DFT results

amorphous InGaZnO4, In atom (neighbours O at 2.00, 2.05, 2.09 and 2.21 Å; nearest metal Zn at 2.96 Å; 2.36 Å from the defect) at an O vacancy (charge +2; the missing O was bonded to 3 In and 1 Zn; nearest metals In at 2.2 Å, Zn at 2.3 Å, In at 2.4 Å, In at 2.6 Å and Ga at 3.1 Å) by LAK ΔSCF on r2SCAN geometries (remark: not checked against measurements; a learned potential made the glass; without the cell's charged background, about 0.2 eV higher per unit of positive charge) → In 3d BE shift vs. mean In BE of the defect-free film 0.65 eV